Computed values

At the DFT (r2SCAN) level, Co3Al2Ge2 (Immm, no. 71) (+1% equibiaxial strain in (100), other strain components zero) (remark: without LO-TO splitting) shows a highest zone-center phonon of 372 cm⁻¹. According to r²SCAN+D3(BJ), InGeS3 (C2/m, no. 12) (-3% equibiaxial strain in (001), other strain components zero) (remark: without LO-TO splitting) has a highest zone-center phonon of 443 cm⁻¹. According to DFT (r2SCAN), BeZn3S2Se2 (Cmm2, no. 35) (+1% equibiaxial strain in (001), other strain components zero) (remark: without LO-TO splitting) has a highest zone-center phonon of 454 cm⁻¹. According to DFT (PBEsol), Ga3PO7 (R3m, no. 160) (remark: without LO-TO splitting) has a highest zone-center phonon of 1109 cm⁻¹. According to PET-MAD-S 1.6 (machine-learned potential), Hg2Zn4TeSSe4 (C2, no. 5) (shear strain of +1.2% between the [100] and [010] directions) (remark: without LO-TO splitting) has a highest zone-center phonon of 284 cm⁻¹. According to DFT (PBEsol), ordered CsBa0.25Sr0.75Bi (I-42m, no. 121) ((001) plane strained biaxially by +1.6%) (remark: without LO-TO splitting) has a highest zone-center phonon of 129 cm⁻¹. At the DFT (PBEsol) level, ordered K0.5Rb0.5TlO (Cm, no. 8) (remark: without LO-TO splitting) shows a highest zone-center phonon of 357 cm⁻¹. According to hybrid DFT (HSE06), Sn2Ge3C (P3m1, no. 156) (remark: without LO-TO splitting) has a highest zone-center phonon of 609 cm⁻¹. At the SevenNet-l3i5 (machine-learned potential) level, LaPd2GeSi (I4mm, no. 107) (lattice parameters set to LaCu2GeSi values) (remark: without LO-TO splitting) shows a highest zone-center phonon of 347 cm⁻¹. At the vdW-DF2 level, Al2RuCu (Fm-3m, no. 225) (remark: without LO-TO splitting) shows a highest zone-center phonon of 285 cm⁻¹. According to DFT (r2SCAN), tungstia (Pbcn, no. 60) (+0.5% uniaxial strain parallel to [100]) (remark: without LO-TO splitting) has a highest zone-center phonon of 1079 cm⁻¹. According to PET-MAD-S 1.6 (machine-learned potential), GaAl3N3P (Cm, no. 8) ((010) plane strained biaxially by +3%) (remark: without LO-TO splitting) has a highest zone-center phonon of 655 cm⁻¹. At the hybrid DFT (HSE06) level, ordered Mg0.2Zn0.8Se0.6Te0.4 (R3m, no. 160) (+2% equibiaxial strain in (0001), other strain components zero) (remark: without LO-TO splitting) shows a highest zone-center phonon of 296 cm⁻¹. At the DFT (PBEsol) level, ordered In0.75Ga0.25P0.5As0.5 (Amm2, no. 38) (shear strain of +2.25% between the [100] and [010] directions) (remark: doubtful: the differences between the cells may be largely numerical noise or rounding; without LO-TO splitting) shows a highest zone-center phonon of 324 cm⁻¹. At the DFT (r2SCAN) level, Al4Ge (I4/m, no. 87) (remark: without LO-TO splitting) shows a highest zone-center phonon of 303 cm⁻¹. According to MACE-MPA-0 (machine-learned potential), AlPd2Cu (Fm-3m, no. 225) (remark: without LO-TO splitting) has a highest zone-center phonon of 232 cm⁻¹. According to DFT (r2SCAN), InSn7 (I-42m, no. 121) (remark: without LO-TO splitting) has a highest zone-center phonon of 136 cm⁻¹. At the SevenNet-0 (machine-learned potential) level, hcp Ni (P63/mmc) (remark: without LO-TO splitting) shows a highest zone-center phonon of 324 cm⁻¹. According to PET-OMat-S (machine-learned potential), Sr2Ni2OSe2F2 (I4/mmm) (at 12 GPa) (remark: without LO-TO splitting) has a highest zone-center phonon of 508 cm⁻¹. At the DFT (r2SCAN) level, ordered Sc0.25In0.25Al0.5N (C2/m, no. 12) (remark: without LO-TO splitting) shows a highest zone-center phonon of 676 cm⁻¹. According to rVV10, SiBiS3 (P-31m, no. 162) (remark: without LO-TO splitting) has a highest zone-center phonon of 556 cm⁻¹. At the SevenNet-l3i5 (machine-learned potential) level, ordered Na0.5Li0.5Se (P-6m2, no. 187) (remark: without LO-TO splitting) shows a highest zone-center phonon of 256 cm⁻¹. According to DFT (r2SCAN), Cs2TiF4Cl2 (C2/m, no. 12) (P = 1 GPa) (remark: without LO-TO splitting) has a highest zone-center phonon of 590 cm⁻¹. At the PET-OMat-S (machine-learned potential) level, HfV4Mo3 (P4/mmm, no. 123) (remark: without LO-TO splitting) shows a highest zone-center phonon of 264 cm⁻¹. According to DFT (PBEsol), Mg3Ir2RhSi3 (P-62m, no. 189) (remark: without LO-TO splitting) has a highest zone-center phonon of 388 cm⁻¹. At the MACE-MPA-0 (machine-learned potential) level, MnFeB2 (Amm2, no. 38) ((001) plane strained biaxially by +4.5%) (remark: without LO-TO splitting) shows a highest zone-center phonon of 629 cm⁻¹. At the hybrid DFT (HSE06) level, Nb5Cr (Cmmm, no. 65) (P = 20 GPa) (remark: without LO-TO splitting) shows a highest zone-center phonon of 294 cm⁻¹. At the DFT (PBEsol) level, ordered Mg0.25Zn0.75Se (R3m, no. 160) (lattice parameters set to CdZn3Se4 values) (remark: without LO-TO splitting) shows a highest zone-center phonon of 308 cm⁻¹. According to DFT (PBEsol), ordered CdSn0.5Si0.5Sb2 (I-4, no. 82) (remark: without LO-TO splitting) has a highest zone-center phonon of 320 cm⁻¹. According to DFT (r2SCAN), Ga2STe2 (Imm2, no. 44) (P = 4 GPa) (remark: without LO-TO splitting) has a highest zone-center phonon of 387 cm⁻¹. According to DFT (PBEsol), Cu2ZnSiS2Se2 (Fmm2, no. 42) (P = 4 GPa) (remark: without LO-TO splitting) has a highest zone-center phonon of 477 cm⁻¹. According to PET-OMat-S (machine-learned potential), RbPbSbCl6 (P312, no. 149) (remark: without LO-TO splitting) has a highest zone-center phonon of 233 cm⁻¹.